Computed values

Within PBEsol, Pt-site Co impurity at the 60° dislocation (b = 1/2⟨110⟩) in Pt (Fm-3m, cubic) (Burgers vector 1/2⟨110⟩, line along ⟨110⟩, glide plane (111), one defect per 8.3 Å of line) is found to have a distance between Co and its closest neighboring atom at the core of 2.66 Å, a Löwdin charge on Co at the dislocation core of 0.50 e, a Hirshfeld-projected atomic moment of cobalt at the dislocation core of 2.05 Bohr magnetons, a distance r from the core center, most stable site of 5.3 Å and an excess Voronoi volume of its most stable site in the clean dislocation core of -1.1 %. the gas-phase dissociation SbCl2(NEt2)⁻ → SbCl2⁻ + NEt2 was studied in ωB97M-V//ωB97X-D3(BJ) (remark: not checked against measurements; a ground state's spin is unsure), where its reaction energy for dissociation at 0 K equals 1.97 eV. Ni(tmeda)Cl2* + AlCl3* -> Ni(tmeda)Cl* + AlCl4* on the Al-terminated (100) surface of NiAl (tmeda: tetramethylethylenediamine) was studied in harmonic transition-state theory on RPBE//rev-vdW-DF2, where its common logarithm of the rate constant of the forward reaction in s⁻¹ per site, at 200 °C and unit coverages equals 8.0, its common logarithm of the rate constant of the forward reaction in s⁻¹ per site, at 300 °C and unit coverages equals 8.7, its common logarithm of the rate constant of the forward reaction in s⁻¹ per site, at 400 °C and unit coverages equals 9.3 and its log10 of the reverse reaction rate per site in s⁻¹ at unit coverages and 300 °C equals 10.0. Within harmonic transition-state theory on optB88-vdW//rev-vdW-DF2, Al(CH3)2Cl* → Al(CH3)2* + Cl* on I-precovered Al/Sc-terminated Al3Sc(111) (5.2 I/nm²) (1.16 nm² cell) (remark: the same calculation in rev-vdW-DF2 missed its lab check on clean surfaces' barriers; the layer rearranges into a higher form than its reference, and a lower one may exist; the saddle has no imaginary mode on a rigid slab; may be too fast, as any rise to the separated fragments isn't counted) is found to have a log₁₀ of the forward rate constant k_f (s⁻¹) at 200 °C of 8.0, a log₁₀ of the forward rate constant k_f (s⁻¹) at 300 °C of 8.8 and a log₁₀ of the forward rate constant k_f (s⁻¹) at 400 °C of 9.3. Within rev-vdW-DF2 with HSE06 band edges, the K(Nb) defect in B-Nb2O5 (with the pure elements as reservoirs) (remark: not converged with the cell's size; not checked against measurements) is found to have a formation energy ΔE_f with the Fermi level at the center of the bandgap of 9.28 eV and a preferred defect charge q with the electron chemical potential at mid-gap of -2 e. Within LAK on r2SCAN geometries, an In atom (bonded to 6 O; to 5 O without the defect; 3.56 Å from the defect) at an O vacancy with one H 3.4 Å away (charge -1; as H on metal; the missing O was bonded to 2 In, 1 Ga and 1 Zn; the metals nearest to the vacant site are In at 1.5 Å, In at 1.8 Å, In at 2.6 Å, In at 2.8 Å and Ga at 3.4 Å) in a-InGaZnO (In:Ga:Zn = 2:3:1) (remark: such values missed their lab check, which had only other elements; a learned potential made the glass; metals trap two of the electrons, and in HSE06 such forms are almost never as stable as charge +1) is found to have a ¹¹⁵In C_Q of 169 MHz. Within PBE0-D3(BJ)/SMD//B3LYP-D4, the Br2 + Ge(OH)2(GeH3)2 reaction yielding GeH3Br + GeBr(OH)2(GeH3) in water (undissociated molecules at 1 mol/L in pure water, no explicit solvent) (remark: checked against only a few measurements) is found to have a Gibbs free energy change for the reaction at 25 °C of -248.1 kJ/mol. an adlayer of dmap on Al/Cu-terminated θ-CuAl2(101) (1.88 nm² cell, dmap: 1-dimethylamino-2-propoxide) was studied in r2SCAN+rVV10//rev-vdW-DF2 (remark: not checked against measurements), where its average formation energy per adsorbate at a coverage of 0.5 nm⁻², relative to gas-phase CH4, H2O, NH3 and H2 equals 2.87 eV, its average formation energy per adsorbate at a coverage of 1.1 nm⁻², relative to gas-phase CH4, H2O, NH3 and H2 equals 2.94 eV, its average formation energy per adsorbate at a coverage of 1.6 nm⁻², relative to gas-phase CH4, H2O, NH3 and H2 equals 3.13 eV, its average formation energy per adsorbate at a coverage of 2.1 nm⁻², relative to gas-phase CH4, H2O, NH3 and H2 equals 3.26 eV, its average formation energy per adsorbate at a coverage of 2.7 nm⁻², relative to gas-phase CH4, H2O, NH3 and H2 equals 3.38 eV and its average formation energy per adsorbate at a coverage of 4.3 nm⁻², relative to gas-phase CH4, H2O, NH3 and H2 equals 3.72 eV. an adsorbed Ni3 cluster on otherwise adsorbate-free wurtzite ZnO(10-10) (lowest form found, unreacted with the surface) was studied in PBEsol (remark: the same calculation in r2SCAN+rVV10 missed its lab check; rests on an intact structure that is metastable against reacting with the surface; a cluster changed between flat and heaped in this method; the heaped form may be barely stable, or a saddle), where its energy per atom relative to the bulk metal equals 1.79 eV and its energy released per atom on forming the adsorbed cluster from free gas-phase atoms (positive if exothermic) equals 3.67 eV. Within r2SCAN, an O atom (bonded to 3 In; 3.66 Å from the defect) at interstitial H (charge +1; as a hydroxyl; nearest metals In at 2.5 Å, In at 2.6 Å, In at 2.7 Å, In at 2.7 Å and Ga at 3.2 Å) in amorphous In-Ga oxide (In:Ga = 2:1) (remark: not checked against measurements; a learned potential made the glass; without the cell's charged background, about 0.2 eV higher per unit of positive charge; with the core hole its sign may differ) is found to have an initial-state chemical shift of the O 1s binding energy from its mean in the defect-free film of -0.07 eV and an initial-state chemical shift of the O 1s XPS binding energy from the same atom's defect-free value of -0.04 eV. Within r2SCAN, a Zn atom (neighbours O at 1.92, 1.96, 2.00, 2.17 and 2.43 Å; nearest metal Zn at 2.92 Å; 2.42 Å from the defect) at interstitial H (charge +1; as a hydroxyl; nearest metals Zn at 2.4 Å, Zn at 2.5 Å, In at 2.6 Å, Zn at 2.6 Å and Zn at 3.0 Å) in amorphous In-Zn oxide (In:Zn = 2:1) (remark: such values missed their lab check; a learned potential made the glass) is found to have a ⁶⁷Zn C_Q of 33.2 MHz and an asymmetry parameter η of the electric field gradient tensor of 0.51. P on S's site at the Zn core of the 30° Shockley partial in ZnS (F-43m) (Burgers vector 1/6⟨112⟩, line along ⟨110⟩, glide plane (111), core structure: glide set, unreconstructed, one defect per 15.2 Å of line) was studied in HSE06 on r2SCAN geometries (remark: not checked against measurements), where its most stable charge state at the dislocation core with the Fermi level at mid-gap equals -1 e, its lowest-formation-energy charge state in the bulk crystal, E_F at midgap equals -1 e, its Fermi level above the bulk VBM at which the defect in the bulk changes between charge states +1 and 0 equals 0.04 eV and its Fermi level above the bulk VBM at which the defect in the bulk changes between charge states 0 and -1 equals 0.80 eV. The V_C–S complex in WC (P-6m2, hexagonal) was studied in RPBE on rescaled r2SCAN geometries (remark: not checked against measurements), where its log₁₀(N_vac/N_host) for a trapped S fraction of 0.5 at T = 100 °C equals -96.5, its log₁₀(N_vac/N_host) for a trapped S fraction of 0.5 at T = 400 °C equals -53.2 and its log₁₀(N_vac/N_host) for a trapped S fraction of 0.5 at T = 800 °C equals -33.1. Within HISS, an N vacancy near the interface of Si3N4 on GaN(1-100) (2.5 Å into the amorphous Si3N4 from interface 2, at a site bonded to 3 Si) (remark: one site in one model; shallow levels aren't counted) is found to have an equilibrium charge state with E_F = E_VBM of GaN of 3 e and a q(E_F = E_CBM), GaN of 0.00 e. The F(Se) defect in ordered Mg0.125Zn0.875Se (F-43m, cubic) (an ordered alloy, on the 16e site with 3 Zn + 1 Mg neighbours at a mean 2.47 Å) was studied in r2SCAN, where its net atomic charge of F from Bader analysis, defect charge state +1 equals -0.87 e and its net atomic charge of F from Bader analysis, defect charge state -1 equals -0.90 e. The band of the Hf-O stretch of O bonded to C and Hf (mixed with the O-C stretch of CH3 bonded to O; one mode per cell) at the reacting site after the step O-H* + O-Hf(OMe)3* → (O)2Hf(OMe)2* + MeOH (earlier: Hf(OMe)4 monomer binds at O-H and loses OMe as MeOH) on amorphous SiO2 with 4.1 OH/nm² (1.5 nm² cell) was studied in PBEsol (remark: such values missed their lab check in r2SCAN+rVV10; one small patch, and a learned potential made the glass; the product may have lower forms), where its vibrational frequency in the harmonic approximation equals 523 cm⁻¹. Within optB86b-vdW on r2SCAN geometries, Ti migration by the vacancy mechanism in VN (P-6m2) (on V's site, paired with a vacancy of V) (remark: the same calculation in r2SCAN missed its lab check) is found to have an activation energy for diffusion with a frozen-in vacancy concentration of 2.27 eV. the gas-phase abstraction TaH3Cp2 + O → TaH2Cp2 + OH was studied in ωB97X-D3(BJ), where its charge on Ta in the first product from Hirshfeld population analysis equals 0.26 e, its interatomic distance R(O-H) of the newly created bond in the second product equals 0.98 Å, its Mayer bond order of the second product's new oxygen–hydrogen bond equals 0.99 and its q(O) (Hirshfeld, second product) equals -0.17 e. The band of the rock of CH2 bonded to C and Zn (one mode per cell) at the reacting site after the step O-SiMe3* + ZnEt2 → O-ZnEt* + SiMe3Et (earlier: SiMe3(NMe2) binds at O-H and loses NMe2 as HNMe2) on OH-terminated α-Al2O3(0001) with 15.3 bridging OH nm⁻² (1.4 nm² cell) was studied in rev-vdW-DF2 (remark: such values missed their lab check in r2SCAN+rVV10; the product may have lower forms), where its vibrational frequency in the harmonic approximation equals 619 cm⁻¹. Within r2SCAN on HSE06 geometries, the Mg(Ga)–H(i) complex in zinc-blende GaAs (F-43m, cubic) (charge -1, spin 1/2, about Cs symmetry, nucleus: Ga with 4 As at 2.44 to 2.46 Å, 7.95 Å from the atom with the most spin) (remark: this charge is never the stable one; not fully relaxed; the isotropic part lacks core polarization; in a test radical the isotropic part was over 25% off the all-electron value) is found to have an A_iso(⁶⁹Ga) of 184 MHz and a Ga-69 dipolar hyperfine constant A_dip (A∥ = A_iso + 2A_dip) of 5.96 MHz. Within collision-limit rate theory on r2SCAN-D4//ωB97X-D3(BJ), the bimolecular gas-phase exchange Sc(CH3)2Cl + Al(CH3)3 → Sc(CH3)3 + Al(CH3)2Cl (remark: not checked against measurements; no saddle was found, and the real rate may be far lower; the pair may be trapped as a complex) is found to have a common logarithm of an upper bound on the second-order rate coefficient in cm³ molecule⁻¹ s⁻¹ at 100 °C in the infinite-pressure limit of -18.2, a common logarithm of an upper bound on the second-order rate coefficient in cm³ molecule⁻¹ s⁻¹ at 200 °C in the infinite-pressure limit of -16.2, a common logarithm of an upper bound on the second-order rate coefficient in cm³ molecule⁻¹ s⁻¹ at 300 °C in the infinite-pressure limit of -14.8 and a common logarithm of an upper bound on the second-order rate coefficient in cm³ molecule⁻¹ s⁻¹ at 400 °C in the infinite-pressure limit of -13.8. Within PBEsol on HSE06 geometries, the C(O)–Cl(O) complex in monoclinic ZrO2 (P2_1/c, monoclinic) (charge 0, spin 1/2, on the O site with 4 Zr at a mean 2.21 Å and the O site with 3 Zr at a mean 2.09 Å, about C1 symmetry, nucleus: Zr with 6 O at 2.07 to 2.36 Å and 1 C at 2.21 Å, 2.21 Å from the atom with the most spin) (remark: this charge is never the stable one) is found to have a ⁹¹Zr quadrupole coupling constant C_Q of -27.1 MHz and a net spin within the atom's Voronoi cell of 0.090 electrons. The V(W) defect in 2H-WS2 (net spin 0 μB at charge 0 and 1 μB at charge -1) was studied in HSE06, where its offset ΔQ of the potential energy curve minima for charge states 0 and -1 equals 1.67 amu^½ Å and its max. atomic displacement, 0/-1 equals 0.07 Å. (O2)_i in amorphous In–Ga–Zn–O (In:Ga:Zn = 3:1:1) (mean over sites beside voids) was studied in r2SCAN (remark: a learned potential made the glass; not checked against measurements, and a related check on crystals missed), where its effective correlation energy U_eff equals 0.15 eV.